Relaxed structures from a DFT study of a neutral S atom on As's site in clean GaAs(111)B-2×2

They can include metastable forms and reference structures, such as a clean host or a free molecule. Learned potentials proposed many of the starting structures, and made any amorphous part.

A slab (As71Ga60H18S, net moment 1 μB), relaxed in r2SCAN+rVV10 with the first 45 atoms held:
150
Lattice="13.834 0 0 6.917 11.9806 0 0 0 32.5" pbc="T T F"
H 12.394 0.087 6
H 0.795 1.204 6
H 7.562 2.704 6
H 5.477 4.08 6
H 7.712 5.197 6
H 14.479 6.697 6
H 12.394 8.073 6
H 14.628 9.191 6
H 7.562 10.691 6
As 0 0 6.51
As 6.917 3.994 6.51
As 13.834 7.987 6.51
H 6.917 0 7.4
H 3.458 1.997 7.4
H 10.375 1.997 7.4
H 13.834 3.994 7.4
H 3.459 5.99 7.4
H 10.376 5.99 7.4
H 6.917 7.987 7.4
H 10.376 9.984 7.4
H 17.293 9.984 7.4
Ga 0 0 8.97
Ga 6.917 0 8.97
Ga 3.458 1.997 8.97
Ga 10.375 1.997 8.97
Ga 6.917 3.994 8.97
Ga 13.834 3.994 8.97
Ga 3.459 5.99 8.97
Ga 10.376 5.99 8.97
Ga 6.917 7.987 8.97
Ga 13.834 7.987 8.97
Ga 10.376 9.984 8.97
Ga 17.293 9.984 8.97
As 2.306 0 9.785
As 9.223 0 9.785
As 5.764 1.997 9.785
As 12.681 1.997 9.785
As 2.306 3.994 9.785
As 9.223 3.994 9.785
As 5.764 5.99 9.785
As 12.681 5.99 9.785
As 9.223 7.987 9.785
As 16.14 7.987 9.785
As 5.764 9.984 9.785
As 12.681 9.984 9.785
Ga 9.213 0.003 12.206
Ga 5.783 2.009 12.229
Ga 12.698 1.984 12.23
Ga 9.2 3.992 12.241
Ga 16.132 3.993 12.205
Ga 5.783 5.976 12.229
Ga 12.698 6.005 12.23
Ga 9.217 7.987 12.204
Ga 16.112 7.99 12.241
Ga 5.779 10.006 12.231
Ga 12.697 9.967 12.231
Ga 9.197 11.979 12.243
As 11.517 0.007 13.02
As 4.607 3.992 13.009
As 11.533 3.994 13.018
As 4.615 7.989 13.005
As 11.521 7.984 13.018
As 11.532 11.979 13.014
As 8.071 1.99 13.074
As 14.99 2.006 13.068
As 8.075 5.998 13.065
As 14.992 5.981 13.067
As 8.071 9.97 13.068
As 14.988 9.995 13.068
Ga 11.522 0.015 15.444
Ga 4.614 3.982 15.428
Ga 11.527 7.981 15.441
Ga 8.068 1.989 15.526
Ga 14.984 2.004 15.516
Ga 11.537 3.995 15.485
Ga 8.08 5.994 15.511
Ga 14.977 5.983 15.515
Ga 4.617 7.999 15.466
Ga 8.069 9.978 15.517
Ga 14.979 9.993 15.517
Ga 11.538 11.977 15.479
As 3.477 2.01 16.279
As 10.385 1.995 16.305
As 6.892 4.003 16.295
As 3.486 5.973 16.254
As 10.393 6.001 16.297
As 6.906 7.974 16.348
As 13.809 7.987 16.292
As 10.392 9.963 16.28
As 17.307 10.006 16.271
As 20.725 11.978 16.283
As 6.909 0.002 16.366
As 13.831 3.993 16.362
Ga 3.497 2.037 18.721
Ga 6.882 3.986 18.731
Ga 3.482 5.941 18.683
Ga 10.405 6.027 18.745
Ga 13.778 7.977 18.732
Ga 10.396 9.921 18.723
Ga 17.323 10.043 18.71
Ga 20.695 11.966 18.719
Ga 6.916 0.015 18.838
Ga 10.382 1.986 18.756
Ga 13.837 4.001 18.832
Ga 6.928 7.99 18.807
As 16.162 7.987 19.312
As 9.226 11.976 19.317
As 9.206 4.029 19.449
As 9.239 0.003 19.638
As 12.68 1.98 19.634
As 2.343 3.996 19.636
S 5.743 5.978 19.555
As 19.585 9.969 19.649
As 5.755 2.03 19.676
As 12.677 5.997 19.669
As 9.225 7.967 19.662
As 12.676 9.975 19.651
Ga 2.316 0.003 21.686
Ga 16.139 7.986 21.679
Ga 9.185 4.067 21.853
Ga 9.405 0.024 22.128
Ga 12.587 1.859 22.116
Ga 2.497 4 22.129
Ga 12.591 9.814 22.142
Ga 19.524 10.155 22.142
Ga 5.717 2.15 22.179
Ga 5.774 5.859 22.202
Ga 12.578 6.124 22.171
Ga 9.366 7.935 22.168
As 18.372 7.99 22.643
As 4.534 0.001 22.692
As 1.202 1.927 22.673
As 11.46 3.972 22.743
As 15.034 6.066 22.684
As 15.042 9.912 22.68
As 8.128 10.061 22.687
As 8.135 2.06 22.763
As 8.101 5.956 22.935
As 11.536 0.009 23.287
As 4.623 4.016 23.267
As 11.518 7.985 23.299
As 3.74 0.009 25.007
As 1.593 1.262 24.994
As 15.456 6.742 24.996
As 17.614 7.968 24.971
As 15.467 9.226 24.99
As 8.501 10.758 25.003
As 10.843 3.702 25.148
As 8.661 2.545 25.167
As 8.783 4.954 25.406

A slab (As71Ga60H18S), relaxed in r2SCAN+rVV10 with the first 45 atoms held:
150
Lattice="13.834 0 0 6.917 11.9806 0 0 0 32.5" pbc="T T F"
H 12.394 0.087 6
H 0.795 1.204 6
H 7.562 2.704 6
H 5.477 4.08 6
H 7.712 5.197 6
H 14.479 6.697 6
H 12.394 8.073 6
H 14.628 9.191 6
H 7.562 10.691 6
As 0 0 6.51
As 6.917 3.994 6.51
As 13.834 7.987 6.51
H 6.917 0 7.4
H 3.458 1.997 7.4
H 10.375 1.997 7.4
H 13.834 3.994 7.4
H 3.459 5.99 7.4
H 10.376 5.99 7.4
H 6.917 7.987 7.4
H 10.376 9.984 7.4
H 17.293 9.984 7.4
Ga 0 0 8.97
Ga 6.917 0 8.97
Ga 3.458 1.997 8.97
Ga 10.375 1.997 8.97
Ga 6.917 3.994 8.97
Ga 13.834 3.994 8.97
Ga 3.459 5.99 8.97
Ga 10.376 5.99 8.97
Ga 6.917 7.987 8.97
Ga 13.834 7.987 8.97
Ga 10.376 9.984 8.97
Ga 17.293 9.984 8.97
As 2.306 0 9.785
As 9.223 0 9.785
As 5.764 1.997 9.785
As 12.681 1.997 9.785
As 2.306 3.994 9.785
As 9.223 3.994 9.785
As 5.764 5.99 9.785
As 12.681 5.99 9.785
As 9.223 7.987 9.785
As 16.14 7.987 9.785
As 5.764 9.984 9.785
As 12.681 9.984 9.785
Ga 5.771 2.003 12.226
Ga 12.698 1.982 12.229
Ga 9.208 3.995 12.238
Ga 16.131 3.995 12.21
Ga 5.771 5.986 12.225
Ga 12.698 6.007 12.229
Ga 9.214 7.992 12.209
Ga 16.111 7.991 12.241
Ga 5.777 10.003 12.229
Ga 12.694 9.967 12.229
Ga 9.194 11.979 12.241
Ga 16.132 11.979 12.208
As 11.518 0.005 13.02
As 4.62 3.995 13.024
As 11.536 3.994 13.017
As 11.518 7.985 13.02
As 18.444 7.993 13.016
As 11.527 11.976 13.016
As 8.061 2 13.063
As 14.99 2.008 13.07
As 8.061 5.989 13.065
As 14.99 5.982 13.069
As 8.066 9.972 13.07
As 14.984 9.998 13.07
Ga 11.521 0.007 15.444
Ga 4.594 3.998 15.445
Ga 11.521 7.986 15.444
Ga 8.076 1.967 15.503
Ga 14.986 2.012 15.519
Ga 11.545 3.997 15.481
Ga 8.073 6.026 15.506
Ga 14.989 5.981 15.518
Ga 18.443 8.002 15.48
Ga 8.063 9.97 15.519
Ga 14.978 10.004 15.52
Ga 11.527 11.974 15.48
As 13.808 0.003 16.298
As 3.489 2.012 16.299
As 10.382 2.001 16.298
S 6.897 3.996 16.272
As 3.49 5.984 16.301
As 10.382 5.993 16.299
As 13.809 7.99 16.298
As 10.385 9.966 16.292
As 17.3 10.009 16.293
As 6.894 0.018 16.382
As 13.83 3.998 16.375
As 6.892 7.978 16.382
Ga 13.766 0.008 18.743
Ga 10.396 1.948 18.748
Ga 3.469 2.05 18.746
Ga 3.466 5.952 18.749
Ga 10.397 6.052 18.748
Ga 13.767 7.997 18.743
Ga 10.397 9.948 18.741
Ga 17.314 10.033 18.741
Ga 6.848 4.003 18.755
Ga 6.911 0.002 18.861
Ga 13.819 4 18.852
Ga 6.91 7.999 18.861
As 2.293 0.007 19.348
As 9.209 4 19.323
As 16.126 7.997 19.351
As 5.745 2.015 19.642
As 5.742 5.989 19.646
As 9.229 0.002 19.661
As 12.664 1.992 19.662
As 16.139 4 19.66
As 12.666 6.01 19.659
As 9.229 7.999 19.66
As 12.663 9.98 19.664
As 19.581 10.004 19.662
Ga 2.3 0.01 21.723
Ga 9.193 4 21.71
Ga 16.134 7.993 21.727
Ga 9.39 0.005 22.159
Ga 12.58 1.852 22.154
Ga 5.669 2.163 22.153
Ga 2.47 4.002 22.155
Ga 5.67 5.844 22.154
Ga 12.578 6.152 22.153
Ga 9.391 7.998 22.156
Ga 12.585 9.84 22.158
Ga 19.499 10.146 22.157
As 4.522 0.011 22.726
As 1.183 1.932 22.719
As 8.1 2.072 22.725
As 11.422 4.002 22.706
As 8.102 5.928 22.719
As 15.016 6.069 22.723
As 18.355 7.993 22.728
As 15.019 9.916 22.725
As 8.102 10.067 22.723
As 11.519 0.009 23.313
As 4.602 4.003 23.305
As 11.519 7.997 23.311
As 10.647 4.007 25.047
As 3.715 0.01 25.059
As 1.577 1.252 25.054
As 8.506 2.77 25.057
As 8.506 5.243 25.054
As 15.412 6.752 25.058
As 17.548 7.996 25.065
As 15.403 9.226 25.061
As 8.486 10.757 25.055

A slab (As71Ga60H18S), relaxed in r2SCAN+rVV10 with the first 45 atoms held:
150
Lattice="13.834 0 0 6.917 11.9806 0 0 0 32.5" pbc="T T F"
H 12.394 0.087 6
H 0.795 1.204 6
H 7.562 2.704 6
H 5.477 4.08 6
H 7.712 5.197 6
H 14.479 6.697 6
H 12.394 8.073 6
H 14.628 9.191 6
H 7.562 10.691 6
As 0 0 6.51
As 6.917 3.994 6.51
As 13.834 7.987 6.51
H 6.917 0 7.4
H 3.458 1.997 7.4
H 10.375 1.997 7.4
H 13.834 3.994 7.4
H 3.459 5.99 7.4
H 10.376 5.99 7.4
H 6.917 7.987 7.4
H 10.376 9.984 7.4
H 17.293 9.984 7.4
Ga 0 0 8.97
Ga 6.917 0 8.97
Ga 3.458 1.997 8.97
Ga 10.375 1.997 8.97
Ga 6.917 3.994 8.97
Ga 13.834 3.994 8.97
Ga 3.459 5.99 8.97
Ga 10.376 5.99 8.97
Ga 6.917 7.987 8.97
Ga 13.834 7.987 8.97
Ga 10.376 9.984 8.97
Ga 17.293 9.984 8.97
As 2.306 0 9.785
As 9.223 0 9.785
As 5.764 1.997 9.785
As 12.681 1.997 9.785
As 2.306 3.994 9.785
As 9.223 3.994 9.785
As 5.764 5.99 9.785
As 12.681 5.99 9.785
As 9.223 7.987 9.785
As 16.14 7.987 9.785
As 5.764 9.984 9.785
As 12.681 9.984 9.785
Ga 2.285 0.003 12.246
Ga 9.212 0.005 12.204
Ga 5.778 2.01 12.227
Ga 12.696 1.986 12.227
Ga 9.202 3.995 12.246
Ga 16.129 3.993 12.204
Ga 5.774 5.967 12.223
Ga 12.7 6.005 12.227
Ga 9.226 7.989 12.202
Ga 16.117 7.989 12.244
Ga 12.701 9.971 12.226
Ga 19.607 10.009 12.224
As 11.518 0.006 13.018
As 4.601 3.991 13.018
As 11.534 3.998 13.018
As 4.633 7.988 13.014
As 11.527 7.989 13.018
As 11.534 11.978 13.018
As 8.069 1.992 13.07
As 14.986 2.005 13.07
As 8.063 6.016 13.07
As 14.993 5.982 13.07
As 8.063 9.962 13.07
As 14.993 9.996 13.07
Ga 11.52 0.013 15.439
Ga 4.603 3.989 15.439
Ga 11.538 7.991 15.439
Ga 4.617 0.003 15.483
Ga 8.067 1.999 15.518
Ga 14.985 2 15.519
Ga 11.534 4.002 15.483
Ga 8.08 5.98 15.513
Ga 14.991 5.989 15.519
Ga 18.437 7.994 15.474
Ga 8.079 10 15.513
Ga 14.991 9.991 15.519
As 3.471 2.012 16.296
As 10.389 1.992 16.294
As 6.879 4.01 16.31
As 3.494 5.977 16.302
As 10.387 6.028 16.302
As 13.815 7.991 16.303
As 10.387 9.957 16.301
As 17.325 10.008 16.303
As 20.713 11.971 16.311
As 6.914 0.004 16.373
As 13.831 3.997 16.373
S 6.923 7.989 16.362
Ga 10.406 1.954 18.741
Ga 3.488 2.055 18.742
Ga 3.474 5.953 18.747
Ga 10.408 6.033 18.748
Ga 13.773 7.994 18.747
Ga 10.408 9.956 18.748
Ga 17.308 10.037 18.748
Ga 6.916 0.007 18.848
Ga 13.785 0.017 18.755
Ga 6.868 3.991 18.754
Ga 13.833 4 18.848
Ga 6.923 7.994 18.876
As 2.308 0.012 19.356
As 9.225 3.996 19.356
As 16.133 7.995 19.355
As 5.756 5.985 19.638
As 9.244 7.995 19.638
As 19.589 10.004 19.637
As 9.233 0.01 19.661
As 5.756 2.011 19.663
As 12.674 1.996 19.665
As 2.316 4 19.661
As 12.676 6.006 19.663
As 12.676 9.982 19.665
Ga 2.306 0.01 21.73
Ga 9.223 3.994 21.73
Ga 16.132 7.992 21.729
Ga 19.517 10.134 22.149
Ga 9.398 0.006 22.154
Ga 12.597 1.849 22.157
Ga 5.679 2.162 22.155
Ga 2.481 4.005 22.154
Ga 5.686 5.857 22.15
Ga 12.59 6.152 22.157
Ga 9.386 7.996 22.151
Ga 12.592 9.839 22.158
As 4.529 0.011 22.729
As 1.198 1.934 22.731
As 8.113 2.074 22.736
As 11.445 3.999 22.729
As 8.116 5.923 22.725
As 15.026 6.07 22.735
As 18.359 7.995 22.721
As 15.028 9.919 22.729
As 8.113 10.065 22.73
As 4.617 4.014 23.297
As 11.517 7.996 23.3
As 18.45 11.979 23.297
As 3.739 0.007 25.06
As 1.596 1.247 25.064
As 8.51 2.771 25.068
As 10.656 4.005 25.06
As 8.511 5.243 25.062
As 15.43 6.762 25.065
As 17.576 7.997 25.055
As 15.432 9.236 25.062
As 8.509 10.755 25.065
